DFT results

Calculations on AgIrTe4 in P2/m, monoclinic with r²SCAN+rVV10 yield an elastic stiffness C44 of 29.2 GPa, an elastic stiffness C55 of 26.7 GPa, an elastic stiffness C66 of 35.4 GPa, an elastic stiffness C15 of 3.2 GPa, an elastic stiffness C25 of -17.3 GPa and an elastic stiffness C35 of 2.4 GPa.